First-principles data

La2Pd3PtGa4 (P-4m2, #115); r2SCAN; intraband plasma frequency 4.28 eV; vF,rms 4.55 ×10⁵ m/s; figure of merit ρ0λ 13.1 ×10⁻¹⁶ Ω m²; ωp,min 2.82 eV; highest plasma frequency ωp in any direction 4.85 eV; ρλ product along the best axis 10.1 ×10⁻¹⁶ Ω m²
Sc2RuAg (P4/mmm, #123); r2SCAN; intraband plasma frequency 5.06 eV; vF,rms 6.03 ×10⁵ m/s; figure of merit ρ0λ 12.3 ×10⁻¹⁶ Ω m²; ωp,min 4.22 eV; highest plasma frequency ωp in any direction 6.40 eV; ρλ product along the best axis 7.82 ×10⁻¹⁶ Ω m²
YCo3Si7 (R-3c, #167); r2SCAN; intraband plasma frequency 2.03 eV; vF,rms 3.49 ×10⁵ m/s; figure of merit ρ0λ 47.5 ×10⁻¹⁶ Ω m²; ωp,min 1.43 eV; highest plasma frequency ωp in any direction 2.27 eV; ρλ product along the best axis 38.0 ×10⁻¹⁶ Ω m²
Ag5In2Sn (I4/mmm, #139); r2SCAN; intraband plasma frequency 7.03 eV; vF,rms 11.2 ×10⁵ m/s; figure of merit ρ0λ 11.7 ×10⁻¹⁶ Ω m²; ωp,min 6.51 eV; highest plasma frequency ωp in any direction 7.28 eV; ρλ product along the best axis 11.1 ×10⁻¹⁶ Ω m²